Calculated properties

[r2SCAN] MgPd₄Zn₂Ge (space group P4/mmm): avg. Bader vol. (Mg) = 5.3 Å^3, avg. Bader vol. (Pd) = 18.4 Å^3, avg. Bader vol. (Zn) = 12.0 Å^3, avg. Bader vol. (Ge) = 13.7 Å^3
[r2SCAN] HoPtGe (space group Pnma): avg. Bader vol. (Ho) = 15.3 Å^3, avg. Bader vol. (Pt) = 24.3 Å^3, avg. Bader vol. (Ge) = 17.5 Å^3
[r2SCAN] CaTaNb2O8 (space group Cmmm): avg. Bader vol. (Ca) = 11.1 Å^3, avg. Bader vol. (Ta) = 8.9 Å^3, avg. Bader vol. (Nb) = 10.0 Å^3, avg. Bader vol. (O) = 13.6 Å^3
[r2SCAN] Ni₆GaAl₂ (space group P3̄m1): avg. Bader vol. (Ni) = 13.2 Å^3, avg. Bader vol. (Ga) = 11.7 Å^3, avg. Bader vol. (Al) = 5.5 Å^3
[r²SCAN+rVV10] C₉H₉Cl₂N₃O₃S (space group P1̄): avg. Bader vol. (C) = 9.5 Å^3, avg. Bader vol. (H) = 4.9 Å^3, avg. Bader vol. (O) = 16.8 Å^3, avg. Bader vol. (N) = 13.6 Å^3, avg. Bader vol. (S) = 5.0 Å^3, avg. Bader vol. (Cl) = 30.2 Å^3
[r²SCAN+rVV10] C₆H₃N₂SBr (space group P1̄): avg. Bader vol. (C) = 9.6 Å^3, avg. Bader vol. (H) = 6.3 Å^3, avg. Bader vol. (N) = 16.2 Å^3, avg. Bader vol. (S) = 19.8 Å^3, avg. Bader vol. (Br) = 35.1 Å^3
[r2SCAN] Y₃Mg₇Ru (space group P6₃/mmc): avg. Bader vol. (Y) = 20.0 Å^3, avg. Bader vol. (Mg) = 25.8 Å^3, avg. Bader vol. (Ru) = 32.2 Å^3
[r²SCAN+U+rVV10] NH4Fe(SO4)2 (space group R3): avg. Bader vol. (N) = 14.2 Å^3, avg. Bader vol. (H) = 2.5 Å^3, avg. Bader vol. (Fe) = 7.5 Å^3, avg. Bader vol. (S) = 3.5 Å^3, avg. Bader vol. (O) = 14.8 Å^3
[r2SCAN] Zr₄NiAg (space group P4/mcc): avg. Bader vol. (Zr) = 19.4 Å^3, avg. Bader vol. (Ni) = 18.9 Å^3, avg. Bader vol. (Ag) = 22.4 Å^3
[r2SCAN] Zr₂Co₁₅Ni₂ (space group R3̄m): avg. Bader vol. (Zr) = 13.7 Å^3, avg. Bader vol. (Co) = 11.9 Å^3, avg. Bader vol. (Ni) = 11.9 Å^3
[r2SCAN] Sc₂Mn₃RhSi₄ (space group P4̄m2): avg. Bader vol. (Sc) = 11.2 Å^3, avg. Bader vol. (Mn) = 12.6 Å^3, avg. Bader vol. (Rh) = 19.4 Å^3, avg. Bader vol. (Si) = 17.5 Å^3
[r²SCAN+rVV10] AgCdScCl₆ (space group P3̄1c): avg. Bader vol. (Ag) = 19.5 Å^3, avg. Bader vol. (Cd) = 15.7 Å^3, avg. Bader vol. (Sc) = 9.6 Å^3, avg. Bader vol. (Cl) = 28.5 Å^3
[r²SCAN+rVV10] C₁₂H₁₄N₄O₈P₂ (space group P1̄): avg. Bader vol. (C) = 10.1 Å^3, avg. Bader vol. (H) = 3.8 Å^3, avg. Bader vol. (P) = 2.9 Å^3, avg. Bader vol. (O) = 17.5 Å^3, avg. Bader vol. (N) = 18.1 Å^3
[r²SCAN+rVV10] C₁₀H₁₈N₂S₂ (space group C2/c): avg. Bader vol. (C) = 8.7 Å^3, avg. Bader vol. (H) = 6.6 Å^3, avg. Bader vol. (N) = 10.6 Å^3, avg. Bader vol. (S) = 31.3 Å^3
[r2SCAN] Mg₂GaAl (space group P2₁/m): avg. Bader vol. (Mg) = 7.6 Å^3, avg. Bader vol. (Ga) = 37.9 Å^3, avg. Bader vol. (Al) = 28.4 Å^3
[r2SCAN] BiCo₂GaS₆ (space group P2₁/m): avg. Bader vol. (Bi) = 21.4 Å^3, avg. Bader vol. (Co) = 9.5 Å^3, avg. Bader vol. (Ga) = 12.2 Å^3, avg. Bader vol. (S) = 22.2 Å^3